When an O vacancy with added 2 H near the interface of amorphous HfO2 on amorphous In3GaZn2O8 (0.5 Å into the amorphous In3GaZn2O8 from interface 1) is calculated with HISS (remark: one site in one model; the passivant doesn't stay bonded at the defect; a nearby site is lower; a lower state of another sort isn't counted; includes a wider rearrangement of the stack; the same calculation in HSE06 missed its lab check), the +4/+2 trap level above the valence band edge of amorphous In3GaZn2O8 is 2.02 eV.

We ran HSE on defect complex of an oxygen vacancy and an added hydrogen atom near the a-Al2O3/a-In3GaZn2O8 heterointerface (1.3 Å into the amorphous In3GaZn2O8 from interface 1) (remark: one site in one model; one charge is only metastable; the glass itself may hold the carrier; the passivant doesn't stay bonded at the defect; includes a wider rearrangement of the stack; this method missed its lab check) and found that its +3/+1 trap level above the valence band edge of amorphous In3GaZn2O8 is 2.67 eV.